tetragonal RuCoAl₂ (P4/mmm) by PET-OMAD-S (machine-learned potential) → c44 128.8 GPa, VRH Poisson's ratio 0.256, longitudinal acoustic velocity (polycrystalline average) 6.838 km s⁻¹, speed of sound (shear waves, polycrystal) 3.914 km s⁻¹, Debye temperature (elastic) 561.4 K
cubic Li₂AuSn (F-43m) by DFT-PBEsol → c44 53.36 GPa, VRH Poisson's ratio 0.311
half-Heusler TaFeSb by DFT-PBEsol → c44 80.90 GPa, VRH Poisson's ratio 0.287, longitudinal acoustic velocity (polycrystalline average) 5.243 km s⁻¹, speed of sound (shear waves, polycrystal) 2.865 km s⁻¹, Debye temperature (elastic) 369.8 K
hexagonal TiMoN₂ (P-6m2) by PET-OMat-S (machine-learned potential) → c44 195.6 GPa, VRH Poisson's ratio 0.235, longitudinal acoustic velocity (polycrystalline average) 9.003 km s⁻¹, speed of sound (shear waves, polycrystal) 5.300 km s⁻¹, Debye temperature (elastic) 813.8 K